{"compound": "Nb6WC2N5", "space_group": "P3m1", "method": "MACE-MPA-0 (machine-learned potential)", "shear modulus (Hill average) [GPa]": 118.7, "Young's modulus (Hill average) [GPa]": 317.6, "elastic constant C11 [GPa]": 507.4, "elastic constant C12 [GPa]": 242.9, "elastic constant C13 [GPa]": 207.7, "elastic constant C33 [GPa]": 609.6}
{"compound": "LaTaO₄ (lanthanum tantalate)", "space_group": "C2/c, monoclinic", "method": "PET-OMAD-S (machine-learned potential)", "shear modulus (Hill average) [GPa]": 41.52, "Young's modulus (Hill average) [GPa]": 112.5, "Poisson's ratio (Hill average)": 0.354, "longitudinal speed of sound in a polycrystal [km/s]": 4.908, "transverse speed of sound in a polycrystal [km/s]": 2.332, "elastic Debye temperature [K]": 324.7}
{"compound": "ordered VSi₁.₅Ge₀.₅", "space_group": "Amm2, orthorhombic", "method": "PET-OMAD-S (machine-learned potential)", "shear modulus (Hill average) [GPa]": 120.7, "Young's modulus (Hill average) [GPa]": 291.9, "Poisson's ratio (Hill average)": 0.209, "longitudinal speed of sound in a polycrystal [km/s]": 7.699, "transverse speed of sound in a polycrystal [km/s]": 4.668, "elastic Debye temperature [K]": 654.3}
{"compound": "Ca₂AsCl", "space_group": "P3m1, trigonal", "method": "DFT (PBEsol)", "shear modulus (Hill average) [GPa]": 10.50, "Young's modulus (Hill average) [GPa]": 28.72, "elastic constant C11 [GPa]": 61.79, "elastic constant C12 [GPa]": 21.43, "elastic constant C13 [GPa]": 23.18}
{"compound": "MnNi₂CoB₂", "space_group": "Cm, monoclinic", "method": "PET-OMat-S (machine-learned potential)", "shear modulus (Hill average) [GPa]": 92.99, "Young's modulus (Hill average) [GPa]": 244.2, "Poisson's ratio (Hill average)": 0.313, "longitudinal speed of sound in a polycrystal [km/s]": 6.619, "transverse speed of sound in a polycrystal [km/s]": 3.451, "elastic Debye temperature [K]": 553.4}
{"compound": "Ga₂AlSbAs₂", "space_group": "I4̄m2, tetragonal", "method": "PET-OMAD-S (machine-learned potential)", "shear modulus (Hill average) [GPa]": 33.10, "Young's modulus (Hill average) [GPa]": 83.46, "elastic constant C11 [GPa]": 108.0, "elastic constant C12 [GPa]": 24.05, "elastic constant C13 [GPa]": 43.64, "elastic constant C33 [GPa]": 84.69}
{"compound": "ordered Ta₀.₆Nb₀.₄N", "space_group": "Amm2, orthorhombic", "method": "PET-OMAD-S (machine-learned potential)", "shear modulus (Hill average) [GPa]": 197.1, "Young's modulus (Hill average) [GPa]": 487.2, "Poisson's ratio (Hill average)": 0.236, "longitudinal speed of sound in a polycrystal [km/s]": 6.770, "transverse speed of sound in a polycrystal [km/s]": 3.979, "elastic Debye temperature [K]": 596.7}
{"compound": "Cd₅ZnS₃Se₃", "space_group": "P3m1, trigonal", "method": "Stillinger-Weber (force field)", "shear modulus (Hill average) [GPa]": 35.30, "Young's modulus (Hill average) [GPa]": 89.32, "elastic constant C11 [GPa]": 113.7, "elastic constant C12 [GPa]": 40.10, "elastic constant C13 [GPa]": 36.72, "elastic constant C33 [GPa]": 116.2}
{"compound": "ScGa₂AlN₄", "space_group": "Cmmm, orthorhombic", "method": "PET-OMAD-S (machine-learned potential)", "shear modulus (Hill average) [GPa]": 138.5, "Young's modulus (Hill average) [GPa]": 342.9, "Poisson's ratio (Hill average)": 0.238, "longitudinal speed of sound in a polycrystal [km/s]": 8.348, "transverse speed of sound in a polycrystal [km/s]": 4.895, "elastic Debye temperature [K]": 760.1}
{"compound": "Ni₂HgSn", "space_group": "P6mm, hexagonal", "method": "PET-OMat-S (machine-learned potential)", "shear modulus (Hill average) [GPa]": 38.72, "Young's modulus (Hill average) [GPa]": 103.3, "energy relative to the P-6m2 order [meV/atom]": 5.847}
{"compound": "In₃As₂Sb", "space_group": "P3m1, trigonal", "method": "DFT (r2SCAN)", "shear modulus (Hill average) [GPa]": 25.74, "Young's modulus (Hill average) [GPa]": 66.16, "elastic constant C11 [GPa]": 90.06, "elastic constant C12 [GPa]": 34.18, "elastic constant C13 [GPa]": 28.61, "elastic constant C33 [GPa]": 99.27}
{"compound": "AlN (aluminum nitride)", "experimental value": "shear modulus = 137 GPa (ceramic, 298 K), Young's modulus = 345 GPa (298 K), C11 = 410 GPa, C12 = 140 GPa (wurtzite, 300 K), C13 = 100 GPa", "method": "DFT-LDA", "shear modulus (Hill average) [GPa]": 124.9, "Young's modulus (Hill average) [GPa]": 312.1, "elastic constant C11 [GPa]": 391.8, "elastic constant C12 [GPa]": 139.9, "elastic constant C13 [GPa]": 107.5}